{"formula": "HfAuAg", "sg": "No. 107", "xc": "r2SCAN meta-GGA", "electronic density of states near the Fermi level (within about 0.4 eV) [states/eV per atom]": 0.449}
{"formula": "Mo₃ZrS₆Te₂", "sg": "No. 44", "xc": "HSE06+D3(BJ)", "electronic density of states near the Fermi level (within about 0.4 eV) [states/eV per atom]": 0.289}
{"formula": "IrCoZn", "sg": "No. 107", "xc": "r2SCAN meta-GGA", "electronic density of states near the Fermi level (within about 0.4 eV) [states/eV per atom]": 0.706, "near-E_F spin polarization [%]": -22.08, "highest spin moment of any atom [Bohr magnetons]": 1.818}
{"formula": "Y₂Ir₄CuP₃", "sg": "No. 115", "case": "neutral Y vacancy, 40-atom cell", "xc": "HSE06 hybrid DFT", "electronic density of states near the Fermi level (within about 0.4 eV) [states/eV per atom]": 0.226}
{"formula": "Pd₅Sn", "sg": "No. 65", "case": "neutral Pd vacancy (site 1 of 3), 36-atom cell", "xc": "r2SCAN meta-GGA", "electronic density of states near the Fermi level (within about 0.4 eV) [states/eV per atom]": 0.649}
{"formula": "Y₂CrAgC", "sg": "No. 123", "case": "neutral Cr vacancy, 30-atom cell", "xc": "r2SCAN meta-GGA", "electronic density of states near the Fermi level (within about 0.4 eV) [states/eV per atom]": 0.474, "near-E_F spin polarization [%]": -8.04, "cell spin magnetic moment [Bohr magnetons]": 10.41, "highest spin moment of any atom [Bohr magnetons]": 2.510}
{"formula": "AgP2F12", "case": "As substituting for P in a sheet, 1 in 6", "xc": "r²SCAN+SOC", "remark": "doubtful: the average over energy may be far from the value at the Fermi level itself, and can even change the other way", "electronic density of states near the Fermi level (within about 0.4 eV) [states/eV per atom]": 0.193}
{"formula": "NbTi₅Si₆", "sg": "No. 71", "case": "As substituting for Si (site 1 of 3), 1 in 12", "xc": "SOGGA", "electronic density of states near the Fermi level (within about 0.4 eV) [states/eV per atom]": 0.622}
{"formula": "MgScTiS4", "sg": "Imma", "case": "Hf substituting for Ti, 1 in 4", "xc": "DFT (PBEsol)", "electronic density of states near the Fermi level (within about 0.4 eV) [states/eV per atom]": 0.425, "near-E_F spin polarization [%]": 40.67, "cell spin magnetic moment [Bohr magnetons]": 3.035, "highest spin moment of any atom [Bohr magnetons]": 0.679}
{"formula": "Ti2Mn3Si", "sg": "P63/mmc", "case": "neutral Mn vacancy, 36-atom cell", "xc": "SOGGA", "electronic density of states near the Fermi level (within about 0.4 eV) [states/eV per atom]": 1.119}
{"formula": "AlB2-type titanium diboride", "sg": "No. 191", "case": "Ge substituting for Ti, 1 in 8", "xc": "DFT-LDA", "electronic density of states near the Fermi level (within about 0.4 eV) [states/eV per atom]": 0.231}
{"formula": "Ti₃WSi₈", "sg": "No. 21", "case": "neutral Si vacancy (next to 9 Si, 4 Ti and 1 W), 24-atom cell", "xc": "HISS+SOC", "electronic density of states near the Fermi level (within about 0.4 eV) [states/eV per atom]": 0.269}
{"formula": "1T-silicon ditelluride", "case": "Re substituting for Si, 1 in 9", "xc": "r²SCAN+rVV10", "electronic density of states near the Fermi level (within about 0.4 eV) [states/eV per atom]": 0.496}
{"formula": "CaZn3Ge2", "sg": "C2/m", "xc": "DFT (PBEsol)", "electronic density of states near the Fermi level (within about 0.4 eV) [states/eV per atom]": 0.247}
{"formula": "LaBiRu2O6", "sg": "R3", "xc": "optB88-vdW", "electronic density of states near the Fermi level (within about 0.4 eV) [states/eV per atom]": 0.754}
{"formula": "In₂PSb", "sg": "No. 2", "case": "neutral antisite P on the In sublattice (next to 1 P and 4 Sb), 36-atom cell", "xc": "HSE06 hybrid DFT", "electronic density of states near the Fermi level (within about 0.4 eV) [states/eV per atom]": 0.232}
{"formula": "SrPt₃P", "sg": "No. 12", "case": "neutral Pt interstitial, 30-atom cell", "xc": "r2SCAN meta-GGA", "electronic density of states near the Fermi level (within about 0.4 eV) [states/eV per atom]": 0.283}
{"formula": "La₂Ni₄AgP₃", "sg": "No. 115", "case": "neutral antisite Ag on the Ni sublattice (site 1 of 3), 30-atom cell", "xc": "r²SCAN+rVV10", "electronic density of states near the Fermi level (within about 0.4 eV) [states/eV per atom]": 0.474}
{"formula": "SrAg₆Zn₆", "sg": "No. 12", "case": "neutral Ag vacancy (site 1 of 3), 26-atom cell", "xc": "AM05", "electronic density of states near the Fermi level (within about 0.4 eV) [states/eV per atom]": 0.344}
{"formula": "In₅SnSe₆", "sg": "No. 2", "case": "close pair", "xc": "HSE06 hybrid DFT", "electronic density of states near the Fermi level (within about 0.4 eV) [states/eV per atom]": 0.059}
{"formula": "CaLa₂RhS₆", "sg": "No. 148", "xc": "TM", "electronic density of states near the Fermi level (within about 0.4 eV) [states/eV per atom]": 0.641}
{"formula": "In₃O₄", "sg": "No. 141", "xc": "DFT (PBEsol)", "electronic density of states near the Fermi level (within about 0.4 eV) [states/eV per atom]": 0.192}
{"formula": "MgPtTe", "sg": "No. 216", "xc": "AM05", "electronic density of states near the Fermi level (within about 0.4 eV) [states/eV per atom]": 0.181}
{"formula": "Mg2NiCu3", "sg": "R-3m", "case": "neutral Ni-on-Cu antisite, 24-atom cell", "xc": "DFT-LDA", "electronic density of states near the Fermi level (within about 0.4 eV) [states/eV per atom]": 0.459}
{"formula": "In₄GaAs₂N₃", "sg": "No. 12", "xc": "r2SCAN meta-GGA", "electronic density of states near the Fermi level (within about 0.4 eV) [states/eV per atom]": 0.194}
{"formula": "Sc4MoAl3", "sg": "I4/mmm", "xc": "revTPSS", "remark": "doubtful: the average over energy may be far from the value at the Fermi level itself, and can even change the other way", "electronic density of states near the Fermi level (within about 0.4 eV) [states/eV per atom]": 0.673}
{"formula": "MgScAu4Al2", "sg": "R-3m", "case": "neutral Al-on-Au antisite (next to 4 Al, 6 Au, 3 Mg and 1 Sc), 32-atom cell", "xc": "HISS", "electronic density of states near the Fermi level (within about 0.4 eV) [states/eV per atom]": 0.285}
{"formula": "Ag5Cu4", "sg": "I4/mmm", "case": "Ni substituting for Cu (8-fold site), 25% Ni", "xc": "vdW-DF-cx", "electronic density of states near the Fermi level (within about 0.4 eV) [states/eV per atom]": 0.425}
{"formula": "Zr2TiN", "sg": "Immm", "case": "neutral Ti interstitial, 36-atom cell", "xc": "HISS", "electronic density of states near the Fermi level (within about 0.4 eV) [states/eV per atom]": 0.446}
{"formula": "Zr3TaSe8", "sg": "C2/m", "xc": "HSE06+D3(BJ)", "electronic density of states near the Fermi level (within about 0.4 eV) [states/eV per atom]": 0.249}
{"formula": "AlB2-type zirconium boride", "case": "La substituting for Zr, 1 in 8", "xc": "OFR2", "electronic density of states near the Fermi level (within about 0.4 eV) [states/eV per atom]": 0.125}
{"formula": "Ta5WAl2C4", "sg": "P-3m1", "case": "neutral B interstitial, 48-atom cell", "xc": "r2SCAN meta-GGA", "electronic density of states near the Fermi level (within about 0.4 eV) [states/eV per atom]": 0.311}